Task: estimate the r²SCAN result for CuGeON [Pmc21] (at 300 K).
Answer: percentage ratio of third-order to harmonic forces under classical thermal sampling 16, percent of heat-carrying phonon scattering due to four-phonon processes 12 and percentage contribution of tunneling to thermal conductivity 1

Task: estimate the HSE06 + SOC result for holes in KAlSi3O8 [P-1] (remark: The holes are so heavy that they may hop rather than move in bands, which the calculation assumes).
Answer: 600 K Seebeck coefficient when doped to 1e+18 carriers per cubic centimeter 766 μV K⁻¹, 600 K Seebeck coefficient when doped to 1e+19 carriers per cubic centimeter 568 μV K⁻¹, 600 K Seebeck coefficient when doped to 1e+20 carriers per cubic centimeter 369 μV K⁻¹ and 600 K Seebeck coefficient when doped to 1e+21 carriers per cubic centimeter 167 μV K⁻¹